Computed values

Crystal & Space group & Theory & Result & measured \\
\hline
RuNiLaRaO6 & I-4, #82 & r2SCAN+U & electron effective mass in the ab plane 7.2 m_e; electron effective mass along [001] 6.9 m_e & - \\
PmCN2Cl & P2_1/m, #11 & r2SCAN & effective electron mass at 10° to the a direction 0.78 m_e; m_e* at 10° from the ab-plane normal 2.2 m_e; electron effective mass along the b axis 2.9 m_e & - \\
V5Tl2O13 & I4mm, #107 & r2SCAN+U & electron effective mass in the ab plane 2.3 m_e & - \\
ordered BaSe0.2S0.8 & Immm, #71 & r2SCAN+rVV10 & electron effective mass along the b axis 0.43 m_e; effective mass of electrons along the crystallographic a axis 0.45 m_e; electron effective mass along [001] 0.47 m_e & - \\
NaZnZr2F11 & C2/m & r2SCAN & electron effective mass along [001] 1.9 m_e & - \\
Cs4H2IBr & P2/m, #10 & r2SCAN+rVV10 & m_e* at 3° from the ab-plane normal 0.49 m_e; m_e* perpendicular to that axis 0.58 m_e & - \\
UHgRbCl6 & P-31c, #163 & r2SCAN+rVV10 & electron effective mass along [001] 42 m_e & - \\
MnGe13Si17P & Pm, #6 & r2SCAN & electron effective mass along the b axis 0.49 m_e; effective mass of electrons along the crystallographic a axis 0.64 m_e; electron effective mass along [001] 1.2 m_e & - \\
TiInNa2S4 & P2/m, #10 & r2SCAN & electron effective mass along the b axis 0.45 m_e; conduction-band effective mass at 5° from [101] 2.4 m_e; conduction-band effective mass at 2° from [10−1] 7.8 m_e & - \\
AmRa2F8 & C2/m, #12 & r2SCAN & electron effective mass along the b axis 33 m_e & - \\
EuCs2Cl4 & I4/mmm, #139 & r2SCAN+rVV10 & electron effective mass in the ab plane 0.42 m_e; electron effective mass along [001] 0.89 m_e & - \\
Ba3ScAs3 & P21/c & r2SCAN+rVV10 & electron effective mass along the b axis 0.98 m_e; m_e* (⊥ ab) 1.2 m_e; effective mass of electrons along the crystallographic a axis 2.8 m_e & - \\
TiCeF7 & P2_1, #4 & r2SCAN+U & electron effective mass along the b axis 6.8 m_e; effective mass of electrons along the crystallographic a axis 8.7 m_e & - \\
indium(II) sulfide (InS) & P-6m2, #187 & r2SCAN+rVV10 & electron effective mass in the ab plane 0.20 m_e; electron effective mass along [001] 0.16 m_e & InS (orthorhombic, Pnnm): electron mass 0.4 m_e \\
Zn2AsCl & I-42d, #122 & r2SCAN & electron effective mass in the ab plane 0.17 m_e; electron effective mass along [001] 0.18 m_e & - \\
CuErBaSe3 & Cmcm, #63 & r2SCAN+rVV10 & effective mass of electrons along the crystallographic a axis 0.32 m_e; electron effective mass along the b axis 0.81 m_e; electron effective mass along [001] 0.88 m_e & - \\
BiSmO3 & C2/m, #12 & r2SCAN & electron effective mass along the b axis 0.45 m_e; conduction-band effective mass at 14° from [10−1] 0.48 m_e; conduction-band effective mass at 26° from [101] 0.88 m_e & - \\
Sr2ZnAsP & Cmc21 & r2SCAN+rVV10 & electron effective mass along [001] 0.20 m_e; effective mass of electrons along the crystallographic a axis 0.23 m_e; electron effective mass along the b axis 0.28 m_e & - \\
vanadium(III) oxide bromide (VOBr) & Pmmn, #59 & r2SCAN+U+rVV10 & electron effective mass along the b axis 2.1 m_e; effective mass of electrons along the crystallographic a axis 5.3 m_e; electron effective mass along [001] 48 m_e & - \\
manganese hydrazinium sulfate (Mn(N2H5)2(SO4)2) & P-1, #2 & r2SCAN+U+rVV10 & conduction-band effective mass at 17° from [11−1] 0.61 m_e; conduction-band effective mass at 21° from [111] 0.64 m_e; conduction-band effective mass at 5° from [1−10] 1.9 m_e & - \\
Ta2Sr4O9 & Pbcn, #60 & r2SCAN & electron effective mass along [001] 0.66 m_e; effective mass of electrons along the crystallographic a axis 0.70 m_e; electron effective mass along the b axis 0.84 m_e & - \\
Hf3Ca2S8 & C2/m, #12 & r2SCAN & conduction-band effective mass at 9° from the c axis 0.63 m_e; electron effective mass along the b axis 0.73 m_e; m_n* at 9° to the bc-plane normal 1.2 m_e & - \\
aragonite-type barium carbonate & - & r2SCAN & electron effective mass along [001] 0.78 m_e; electron effective mass along the b axis 1.0 m_e; effective mass of electrons along the crystallographic a axis 1.1 m_e & - \\
V3LaSr3O12 & Cm, #8 & r2SCAN & electron effective mass along the b axis 2.4 m_e; conduction-band effective mass along the bc-plane normal 7.2 m_e; electron effective mass along [001] 33 m_e & - \\